Formula; Symmetry; Case; Theory; Remark; Result
Ge3Sb2O9; P63/m; electrons; HSE06 + spin-orbit coupling; -; "Seebeck coefficient at 900 K and a carrier concentration of 1e+18 cm⁻³ -702 μV/K; Seebeck coefficient at 900 K and a carrier concentration of 1e+19 cm⁻³ -503 μV/K; Seebeck coefficient at 900 K and a carrier concentration of 1e+20 cm⁻³ -306 μV/K; Seebeck coefficient at 900 K and a carrier concentration of 1e+21 cm⁻³ -113 μV/K"
LaAgSe₂; P2₁/c, #14; -; r²SCAN+rVV10; -; "RMS atomic displacement (Se, a axis, 298 K) 0.107 Å; b-axis RMS displacement of Se at 298 K 0.099 Å; 298 K rms displacement ⟨u_c²⟩^(1/2) of selenium atoms 0.098 Å"
Mg₂Ge₃O₈; C2/m, #12; -; r2SCAN; -; static dielectric constant κ 9
Sr₂CaAsN; Imma, #74; -; r²SCAN and r²SCAN+rVV10; has imaginary modes; "ε_inf 7.46; optical index n 2.73; double refraction 0.182; optical reflectivity at photon energies below Eg 0.215; optical polarizability 19.8 Å³ per formula unit; highest polar longitudinal optical phonon frequency 446 cm^-1"
C6H6O6U; Pnnm; -; r²SCAN+rVV10; has imaginary modes; "lowest phonon frequency ω_min (imaginary shown as negative) -88 cm^-1; phonon cut-off frequency ν_max 3258 cm^-1"
Ca2CuRuO6; P21/c; at 600 K; r2SCAN; -; "phonon frequency below which 50% of the heat is carried for a grain size of 100 nm 85 cm^-1; phonon frequency below which 90% of the heat is carried for a grain size of 100 nm 233 cm^-1"
Sr3As4; Fdd2; -; r²SCAN and r²SCAN+rVV10; -; "na 3.419; n (E ∥ b) 2.997; refractive index for polarisation parallel to the c-axis 2.903"
Y₃AlVS₇; P6₃, #173; -; r2SCAN; -; "298 K rms displacement ⟨u_c²⟩^(1/2) of sulfur atoms 0.085 Å; u_rms,⊥c(S, 298 K) 0.087 Å"